{"formula": "the reaction Mo(acac)3* + O* → Mo(acac)2* + CH3C(O)2CHC(CH3)O* on Mo(110)", "case": "acac: acetylacetonate", "xc": "rev-vdW-DF2", "remark": "this method missed its lab check; a much lower path may exist; only an estimate, as no saddle converged", "activation barrier from the separately adsorbed reactants [eV]": 1.99}
{"formula": "step N2H4* + O* → NH2NH* + OH* on Ru(0001) with a preadsorbed O coverage of 11.8 nm⁻²", "case": "slab cell with a surface area of 1.02 nm²", "xc": "RPBE//rev-vdW-DF2", "remark": "the barrier may be too low, as DFT didn't follow the whole path", "activation barrier from the separately adsorbed reactants [eV]": 0.99, "reverse activation barrier from the separately adsorbed products [eV]": 1.08, "energy of the transition state less that on the clean surface, both relative to the gas [eV]": 1.78}
{"formula": "ligand-elimination step Rh(CH2CHCH2)* + O* → Rh* + CH2CH(CH2)O* on Rh(211)", "xc": "optB88-vdW//rev-vdW-DF2", "remark": "the same calculation in rev-vdW-DF2 missed its lab check", "activation barrier from the separately adsorbed reactants [eV]": 1.86}